Simulation summary

Crystal  Symmetry  System  Functional  Remark  Result
gaseous Hf(NEtMe)4  -  name: tetrakis(ethylmethylamido)hafnium (TEMAH)  ωB97X-D3(BJ)  -  length of the shortest bond between central Hf and ligand N 2.045 Å; longest Hf(center)–N(ligand) distance 2.061 Å; N-Hf-N bond angle (min.) 107 °; maximum N-Hf-N angle 115 °
gaseous Hf(NMe2)3(dmae)  -  dmae: 2-dimethylaminoethoxo  PBE0-D3(BJ)  -  shortest centre–ligand Hf–N bond length 2.047 Å; max. Hf-N bond length (central atom to ligand) 2.592 Å; R(Hf-O), central atom-ligand 1.990 Å; IAO net atomic charge on the central hafnium atom 1.43 e; q(Hf) of the central atom from Bader analysis 2.52 e
hafnium nitride  Fm-3m, cubic  in shear on (001) along [110], other stresses relaxed  r2SCAN  -  shortest Hf–N bond length at peak stress among bonds present in the unstrained crystal 2.24 Å; maximum Hf–N bond length at peak stress (bonds as defined in the unstrained crystal) 2.43 Å
gaseous Hf(NMe2)3(NEtMe)⁻  -  doublet, anion of: tris(dimethylamido)(ethylmethylamido)hafnium  ωB97X-D3(BJ)  the ion is at best metastable  length of the shortest bond between central Hf and ligand N 2.109 Å; longest Hf(center)–N(ligand) distance 2.136 Å; N-Hf-N bond angle (min.) 94 °; maximum N-Hf-N angle 158 °
gaseous Hf(NHiPr)(NMe2)3  -  -  PBE0-D3(BJ)  -  shortest centre–ligand Hf–N bond length 2.033 Å; max. Hf-N bond length (central atom to ligand) 2.048 Å; IAO net atomic charge on the central hafnium atom 1.37 e; q(Hf) of the central atom from Bader analysis 2.45 e
gaseous Hf(NCO)(NMe2)3  -  -  PBE0-D3(BJ)  -  shortest centre–ligand Hf–N bond length 2.014 Å; max. Hf-N bond length (central atom to ligand) 2.074 Å; IAO net atomic charge on the central hafnium atom 1.39 e; q(Hf) of the central atom from Bader analysis 2.47 e
gaseous Hf(NH2)(NMe2)3⁻  -  doublet, anion of: amidotris(dimethylamido)hafnium  ωB97X-D3(BJ)  the ion is at best metastable  length of the shortest bond between central Hf and ligand N 2.094 Å; longest Hf(center)–N(ligand) distance 2.130 Å; N-Hf-N bond angle (min.) 94 °; maximum N-Hf-N angle 161 °
gaseous Hf(NMe2)3(OH)⁻  -  doublet, anion of: tris(dimethylamido)(hydroxo)hafnium  ωB97X-D3(BJ)  more diffuse functions might bind the anion more; the ion is at best metastable  length of the shortest bond between central Hf and ligand N 2.089 Å; longest Hf(center)–N(ligand) distance 2.099 Å; hafnium–oxygen distance 2.011 Å; N-Hf-N bond angle (min.) 98 °; maximum N-Hf-N angle 110 °; smallest ∠(N–Hf–O) 98 °
gaseous Hf(NEt2)4  -  name: tetrakis(diethylamido)hafnium  ωB97X-D3(BJ)  -  length of the shortest bond between central Hf and ligand N 2.052 Å; longest Hf(center)–N(ligand) distance 2.064 Å; N-Hf-N bond angle (min.) 106 °; maximum N-Hf-N angle 115 °
gaseous Hf(NMe2)2(OMe)⁻  -  singlet, anion of: bis(dimethylamido)(methoxo)hafnium  ωB97X-D3(BJ)  -  length of the shortest bond between central Hf and ligand N 2.078 Å; longest Hf(center)–N(ligand) distance 2.089 Å; hafnium–oxygen distance 1.957 Å; angle between two Hf–N bonds 108 °; smallest ∠(N–Hf–O) 115 °; largest N–Hf–O bond angle 137 °
gaseous Hf(NEtMe)3⁺  -  singlet, rearranged, cation of: tris(ethylmethylamido)hafnium  ωB97X-D3(BJ)  -  Hf-N distance (min.) 1.985 Å